{"compound": "La2RhIr", "space_group": "Amm2", "method": "r²SCAN", "La 5d partial density of states at the Fermi level per eV per La atom": 0.21, "La 4f partial density of states at the Fermi level per eV per La atom": 0.023, "Rh 4d partial density of states at the Fermi level per eV per Rh atom": 0.15, "Ir 5d partial density of states at the Fermi level per eV per Ir atom": 0.14}
{"compound": "Gd2YMg3RhIr2", "space_group": "Amm2", "method": "r²SCAN", "N(E_F) [per eV per atom]": 0.45}
{"compound": "ReGa5", "space_group": "Cmce", "method": "r²SCAN", "resistivity–mean free path product along the worst axis [×10⁻¹⁶ Ω m²]": 72.1}
{"compound": "WOBr4", "space_group": "I4", "method": "r2SCAN + spin-orbit coupling", "spin-orbit-induced spin splitting in the valence band [meV]": 7, "coefficient α of the SOC-induced valence-band spin splitting [eV Å]": 0.11, "CB spin splitting [meV]": 15, "linear spin-splitting coefficient of the conduction band [eV Å]": 0.26}